Crystal; Space group; Functional; Remark; Result
4H-SiC; No. 186; r2SCAN+rVV10; -; magnetic moment per atom 0.0 μB/atom
(001)-oriented KAl₅O₂N₄ surface; No. 119; r2SCAN+rVV10; -; "ionization potential (semilocal DFT) 0.98 eV; χ (semilocal DFT) -3.37 eV"
(112̄1)-oriented CaLa₂Ga₆ surface; No. 191; the study of adsorption in HSE06 (starting from r2SCAN's structures); -; HSE06 adsorption energy of O -1.58 eV
ScBe₂; No. 227; r2SCAN; -; "G-modulus 76 GPa; modulus of elasticity in tension 180 GPa"
KScO₂; No. 166; r2SCAN; -; calculated minimum direct band gap 4.66 eV
NiRhAl2; Fm-3m; r2SCAN+rVV10; -; "G-modulus 42 GPa; modulus of elasticity in tension 117 GPa"
La₁₀Os₇Ir₃Si₁₀; No. 4; r2SCAN; 34% if the elements aren't told apart; Wulff area ratio A_{hkl}/A_total for the dominant form 26 %
TlPd₃O₄; No. 225; r2SCAN; -; "G-modulus 41 GPa; modulus of elasticity in tension 114 GPa"